Crystal; Symmetry; Functional; Remark; ΔH_mix relative to Rh3P2 (P-4m2) and Rh3As2 (P-4m2) [meV per atom]
orthorhombic Rh3AsP; I212121; WC; doubtful: it includes the strain energy of another functional's geometry; 0.249
orthorhombic ordered Rh3As1.5P0.5; Fmm2; PBEsol; doubtful: the cell and its end members may not have kept one structure; -3.689